Calculations on the reaction O(g) → O(surface) on initially bare Si0.5Ge0.5(100), with buckled dimers (p(2×2)), after adsorbing 0.8 O per nm² (1.23 nm² cell) with r2SCAN+rVV10 (remark: this method missed its lab check on metals; a rebuilt layer, which a real surface needn't reach; one random arrangement of the alloy) yield an average ΔE of reaction over the coverage range from zero to the present coverage of -6.67 eV. Calculations on the reaction H(surface) + 1/2 Cl2(g) → Cl(surface) + 1/2 H2(g) on Ge(111), with one H on each top Ge atom, after replacing 0.8 H per nm² by Cl (1.25 nm² cell) with HSE06//r2SCAN+rVV10 (remark: r2SCAN+rVV10 missed its lab check on metals) yield an average ΔE of reaction over the coverage range from zero to the present coverage of -1.53 eV. With HSE06//r2SCAN+rVV10, we obtain for the reaction N(surface) + 3/2 F2(g) → 3 F(surface) + 1/2 N2(g) on GaN(0001), with three F for every four top Ga atoms, after replacing 2.9 N per nm² by 3 F each (1.05 nm² cell) (remark: not checked against measurements; a rebuilt layer, which a real surface needn't reach; the polar slab has an unscreened field) an average ΔE of reaction over the coverage range from zero to the present coverage of -9.98 eV. Calculations on the reaction 1/2 F2(g) → F(surface) on initially clean Ag(111) after adsorption of 3.5 F atoms per nm² (0.86 nm² cell) with rev-vdW-DF2//r2SCAN+rVV10 (remark: r2SCAN+rVV10 missed its lab check) yield an average ΔE of reaction over the coverage range from zero to the present coverage of -2.53 eV and an incremental reaction energy, averaged from 1.2 per nm² up to this coverage of -2.52 eV. Calculations on the reaction HF(g) → HF(surface, split or whole) on initially bare α-Al2O3(1-102), after adsorbing 8.2 HF per nm² (1.22 nm² cell) with HSE06//r2SCAN+rVV10 (remark: not checked against measurements) yield an average ΔE of reaction over the coverage range from zero to the present coverage of -1.93 eV and an incremental reaction energy, averaged from 6.6 per nm² up to this coverage of -1.87 eV. With RPBE//r2SCAN+rVV10, we obtain for the reaction OH(surface) + HF(g) → F(surface) + H2O(g) on hydroxylated monoclinic ZrO2(001) with a bridging OH coverage of 7.5 per nm², in which 5.6 OH per nm² have been replaced by F (1.07 nm² cell) (remark: not checked against measurements) an average ΔE of reaction over the coverage range from zero to the present coverage of -0.54 eV and an incremental reaction energy, averaged from 3.7 per nm² up to this coverage of -0.47 eV. With RPBE//r2SCAN+rVV10, we obtain for the reaction HBr(g) → HBr(surface, split or whole) on originally pristine β-phase Si3N4(10-10) surface that has adsorbed 2.3 HBr per square nanometer (1.32 nm² cell) (remark: not checked against measurements; a rebuilt layer, which a real surface needn't reach) an average ΔE of reaction over the coverage range from zero to the present coverage of -3.72 eV and an incremental reaction energy, averaged from 1.5 per nm² up to this coverage of -3.82 eV. With HSE06//r2SCAN+rVV10, we obtain for the reaction O(surface) + 2 HCl(g) → 2 Cl(surface) + H2O(g) on clean hexagonal La2O3(0001) surface after substitution of 7.5 O nm⁻² by 2 Cl each (1.20 nm² cell) (remark: not checked against measurements; a rebuilt layer, which a real surface needn't reach) an average ΔE of reaction over the coverage range from zero to the present coverage of -2.75 eV and an incremental reaction energy, averaged from 5.8 per nm² up to this coverage of -2.21 eV. With RPBE//r2SCAN+rVV10, we obtain for the reaction Br(g) → Br(surface) on initially clean W(110) after adsorption of 3.5 Br atoms per nm² (0.85 nm² cell) (remark: r2SCAN+rVV10 missed its lab check) an average ΔE of reaction over the coverage range from zero to the present coverage of -3.25 eV. Calculations on the reaction OH(surface) + HF(g) → F(surface) + H2O(g) on α-quartz SiO2(10-10) with 7.6 vicinal silanols per nm², after replacing 5.3 OH per nm² by F (1.31 nm² cell) with r2SCAN+rVV10 (remark: not checked against measurements) yield an average ΔE of reaction over the coverage range from zero to the present coverage of -0.23 eV and an incremental reaction energy, averaged from 2.3 per nm² up to this coverage of -0.24 eV. With RPBE//r2SCAN+rVV10, we obtain for the reaction HBr(g) → HBr(surface, split or whole) on rearranged bare monoclinic HfO2(001) after adsorption of 11.4 HBr/nm² (1.05 nm² cell) (remark: not checked against measurements; a rebuilt layer, which a real surface needn't reach) an average ΔE of reaction over the coverage range from zero to the present coverage of -0.54 eV and an incremental reaction energy, averaged from 8.5 per nm² up to this coverage of 0.14 eV. With RPBE//r2SCAN+rVV10, we obtain for the reaction F(g) → F(surface) on bare ZrN(100) following fluorine adsorption, 14.3 × 10¹⁴ cm⁻² F added (0.84 nm² cell) (remark: not checked against measurements; a rebuilt layer, which a real surface needn't reach; the slab may be too thin) an average ΔE of reaction over the coverage range from zero to the present coverage of -5.10 eV. Calculations on the reaction 1/2 O2(g) → O(surface) on initially clean Nb(110) after adsorption of 1.1 O atoms per nm² (0.92 nm² cell) with RPBE//r2SCAN+rVV10 (remark: r2SCAN+rVV10 missed its lab check) yield an average ΔE of reaction over the coverage range from zero to the present coverage of -4.42 eV. Calculations on the reaction H2S(g) → S(surface) + H2(g) on rearranged form of bare C54-TiSi2(001), after adsorbing 11.5 S per nm² (1.57 nm² cell) with r2SCAN+rVV10 (remark: not checked against measurements; a rebuilt layer, which a real surface needn't reach) yield an average ΔE of reaction over the coverage range from zero to the present coverage of -1.36 eV. Calculations on the reaction HF(g) → HF(surface, split or whole) on Si(100)-(2×1), with one H on each dimer atom, after adsorbing 2.5 HF per nm² (1.18 nm² cell) with HSE06//r2SCAN+rVV10 (remark: r2SCAN+rVV10 missed its lab check on metals; a rebuilt layer, which a real surface needn't reach) yield an incremental reaction energy, averaged from 1.7 per nm² up to this coverage of -1.23 eV. With RPBE//r2SCAN+rVV10, we obtain for the reaction HCl(g) → Cl(surface) + 1/2 H2(g) on initially clean Au(100) after adsorption of 11.9 Cl atoms per nm² (1.34 nm² cell) (remark: r2SCAN+rVV10 missed its lab check; a rebuilt layer, which a real surface needn't reach) an average ΔE of reaction over the coverage range from zero to the present coverage of 0.43 eV. With r2SCAN+rVV10, we obtain for the reaction 1/2 F2(g) → F(surface) on initially bare Rh(111), after adsorbing 16.1 F per nm² (0.75 nm² cell) (remark: this method missed its lab check; a rebuilt layer, which a real surface needn't reach; r2SCAN+rVV10's magnetism here may be an artefact) an average ΔE of reaction over the coverage range from zero to the present coverage of -2.46 eV and an incremental reaction energy, averaged from 12.1 per nm² up to this coverage of -2.07 eV. Calculations on the reaction HBr(g) → Br(surface) + 1/2 H2(g) on initially bare GaAs(110), after adsorbing 4.4 Br per nm² (1.35 nm² cell) with RPBE//r2SCAN+rVV10 (remark: r2SCAN+rVV10 missed its lab check on metals; a rebuilt layer, which a real surface needn't reach) yield an average ΔE of reaction over the coverage range from zero to the present coverage of -0.67 eV. With rev-vdW-DF2//r2SCAN+rVV10, we obtain for the reaction HBr(g) → Br(surface) + 1/2 H2(g) on initially clean Mo(100) after adsorption of 5.1 Br atoms per nm² (0.79 nm² cell) (remark: r2SCAN+rVV10 missed its lab check; r2SCAN+rVV10's magnetism here may be an artefact) an average ΔE of reaction over the coverage range from zero to the present coverage of -2.50 eV. Calculations on the reaction HCl(g) → HCl(surface, split or whole) on restructured, hydroxylated tetragonal-phase SrTiO3(001) slab, SrO-terminated, with OH bridging pairs of Sr and lattice OH, with 0.8 HCl per square nanometre adsorbed (1.21 nm² cell) with RPA@PBEsol//r2SCAN+rVV10 (remark: not checked against measurements; a rebuilt layer, which a real surface needn't reach) yield an average ΔE of reaction over the coverage range from zero to the present coverage of -1.95 eV. With HSE06//r2SCAN+rVV10, we obtain for the reaction O(surface) + 2 HCl(g) → 2 Cl(surface) + H2O(g) on initially unmodified, bare monoclinic WO3(001) in which 2.8 O per square nanometre have each given way to 2 Cl (1.08 nm² cell) (remark: not checked against measurements) an average ΔE of reaction over the coverage range from zero to the present coverage of -0.11 eV and an incremental reaction energy, averaged from 1.8 per nm² up to this coverage of -0.10 eV. Calculations on the reaction S(surface) + 1/2 F2(g) → F(surface) + 1/2 S2(g) on monolayer MoS2, after replacing 1.4 S per nm² by F (1.40 nm² cell) with HSE06//r2SCAN+rVV10 (remark: not checked against measurements) yield an average ΔE of reaction over the coverage range from zero to the present coverage of 0.17 eV. With rev-vdW-DF2//r2SCAN+rVV10, we obtain for the reaction HBr(g) → Br(surface) + 1/2 H2(g) on bare InP(110) following bromine adsorption, 8.2 × 10¹⁴ cm⁻² Br added (1.47 nm² cell) (remark: r2SCAN+rVV10 missed its lab check on metals; a rebuilt layer, which a real surface needn't reach) an average ΔE of reaction over the coverage range from zero to the present coverage of -0.98 eV. Calculations on the reaction HCl(g) → HCl(surface, split or whole) on hydrogen-terminated diamond(100) (2×1), a single H on every dimer atom, after 4.0 HCl per nm² have adsorbed (1.01 nm² cell) with RPBE//r2SCAN+rVV10 (remark: r2SCAN+rVV10 missed its lab check on metals; a rebuilt layer, which a real surface needn't reach) yield an average ΔE of reaction over the coverage range from zero to the present coverage of 0.44 eV and an incremental reaction energy, averaged from 3.0 per nm² up to this coverage of -0.02 eV. Calculations on the reaction H2O(g) → O(surface) + H2(g) on initially bare Ta(110), after adsorbing 6.5 O per nm² (0.92 nm² cell) with r2SCAN+rVV10 (remark: this method missed its lab check) yield an average ΔE of reaction over the coverage range from zero to the present coverage of -2.83 eV. Calculations on the reaction O(surface) + 1/2 S2(g) → S(surface) + 1/2 O2(g) on initially bare MgO(100) after substitution of 5.7 O/nm² by S (1.41 nm² cell) with HSE06//r2SCAN+rVV10 (remark: not checked against measurements; a rebuilt layer, which a real surface needn't reach) yield an average ΔE of reaction over the coverage range from zero to the present coverage of 2.26 eV. Calculations on the reaction I(g) → I(surface) on initially bare Al(100), after adsorbing 9.4 I per nm² (1.27 nm² cell) with rev-vdW-DF2//r2SCAN+rVV10 (remark: r2SCAN+rVV10 missed its lab check; a rebuilt layer, which a real surface needn't reach) yield an average ΔE of reaction over the coverage range from zero to the present coverage of -2.47 eV.